Simulation summary

amorphous InGaZnO4, In atom (bonded to 5 O; 3.59 Å from the defect) at interstitial H (charge -1; as H on metal; nearest metals Zn at 1.7 Å, Zn at 1.7 Å, Zn at 2.6 Å, Zn at 2.8 Å and Zn at 3.3 Å) | r2SCAN (remark: such values missed their lab check, which had only other elements; a learned potential made the glass; usually not the lowest form at this charge; includes a lasting rearrangement of the glass) | ¹¹⁵In quadrupolar coupling constant C_Q 186 MHz | electric field gradient asymmetry parameter 0.78